First-principles data

Formula & Symmetry & Theory & Result \\
\hline
rhombohedral Rb3AuSe2 & #167 & r2SCAN+rVV10 & hole effective mass in the ab plane 9.7 m₀; effective hole mass along the crystallographic c axis 8.6 m₀ \\
monoclinic SrCrF5 & #15 & r2SCAN+U & hole effective mass along a 16 m₀; b-axis hole effective mass 25 m₀ \\
monoclinic Mg2VN3 & #15 & DFT-r2SCAN & hole effective mass mh* at 6° from [001] 0.34 m₀; hole effective mass at 6° from the normal to the bc plane 0.58 m₀; b-axis hole effective mass 1.1 m₀ \\
tetragonal BaGd2Sc2O7 & #136 & DFT-r2SCAN & hole effective mass in the ab plane 5.5 m₀; effective hole mass along the crystallographic c axis 4.0 m₀ \\
monoclinic Mg2CoWO6 & #14 & r2SCAN+U & hole effective mass mh* at 11° from [001] 9.6 m₀; b-axis hole effective mass 16 m₀; hole effective mass at 11° from the normal to the bc plane 25 m₀ \\
triclinic PbRuF7 & #2 & r2SCAN+rVV10 & hole effective mass mh* at 9° from [001] 4.1 m₀; effective mass of holes at 10° to the ac-plane normal 8.1 m₀; hole effective mass perpendicular to the bc plane 37 m₀ \\
NdNbO4 & C2/c & DFT-r2SCAN & hole effective mass at 2° from the c* axis 1.4 m₀; mh at 2° to [100] 2.0 m₀; b-axis hole effective mass 8.0 m₀ \\
trigonal CuNiGaF6 & #163 & r2SCAN+U & hole effective mass in the ab plane 25 m₀; effective hole mass along the crystallographic c axis 14 m₀ \\
monoclinic C14H16N2O6S2 & #14 & r2SCAN+rVV10 & b-axis hole effective mass 6.5 m₀; mh at 15° to [100] 17 m₀; hole effective mass at 15° from the c* axis 49 m₀ \\
trigonal GdMg2MnH8 & #164 & DFT-r2SCAN & hole effective mass in the ab plane 5.4 m₀; effective hole mass along the crystallographic c axis 1.1 m₀ \\
tetragonal CsNaBr2 & #129 & r2SCAN+rVV10 & hole effective mass in the ab plane 0.96 m₀ \\
orthorhombic SrCr2O4 & #62 & r2SCAN+U & b-axis hole effective mass 3.1 m₀; hole effective mass along a 9.3 m₀; effective hole mass along the crystallographic c axis 20 m₀ \\